ordered Zn$_{0.5}$Cd$_{0.5}$O (space group P4/mmm), +3.6% (100) biaxial strain, out-of-plane dimension fixed by DFT-r2SCAN → lowest zone-centre optic mode frequency (negative when imaginary) -173.7 1/cm
TaNb (space group Cmmm), on the lattice of TaMo by DFT-PBE → electronic DOS g(E$_{F}$) 1.323 states/eV per atom, average band velocity magnitude at E$_{F}$ 5.589 10⁵ m/s, Voigt–Reuss–Hill shear modulus 58.03 GPa, VRH Young's modulus 161.1 GPa, ν$_{VRH}$ 0.388, longitudinal acoustic velocity (polycrystalline average) 4.856 km s⁻¹